DFT results

## PdMg$_{3}$ in P6$_{3}$/mmc
DFT-r2SCAN results
density of states at the Fermi level: 0.46 per eV per atom

## Cu$_{3}$NiMg$_{4}$ in P4/mmm
DFT-r2SCAN results
density of states at the Fermi level: 0.34 per eV per atom

## Ga$_{4}$InMg in F-43m
DFT-r2SCAN results
density of states at the Fermi level: 0.44 per eV per atom

## BiAu$_{5}$Mg$_{4}$ in P4/mmm
DFT-r2SCAN results
density of states at the Fermi level: 0.29 per eV per atom

## TaMn5Al4 in P4/mmm
DFT-r2SCAN results
density of states at the Fermi level: 0.39 per eV per atom

## Sc2Mn3Ru in C2/m
DFT-r2SCAN results
density of states at the Fermi level: 0.65 per eV per atom

## Ga$_{9}$Fe$_{13}$ in C2/m
DFT-r2SCAN results
density of states at the Fermi level: 0.42 per eV per atom

## ordered Hf$_{0.5}$Zr$_{2.5}$In$_{2}$ in P4/mmm
DFT-r2SCAN results
density of states at the Fermi level: 0.70 per eV per atom

## Sr2Mg15Ag2 in R-3m
DFT-r2SCAN results
density of states at the Fermi level: 0.46 per eV per atom

## Cu$_{5}$Ti in Cmmm
DFT-r2SCAN results
density of states at the Fermi level: 0.72 per eV per atom

## NiMn$_{5}$V$_{6}$ in Immm
DFT-r2SCAN results
density of states at the Fermi level: 0.63 per eV per atom

## BiSn4Te5 in I4/m
r2SCAN+rVV10 results
density of states at the Fermi level: 0.47 per eV per atom